Formula & Space group & Case & Functional & Calculated smallest valence-to-conduction band gap at the same k-point [eV] \\
\hline
SnSi$_3$ & P$\bar{3}$m1 & -1% biaxial strain parallel to (10$\bar{1}$0) & PBE0 & 1.109 \\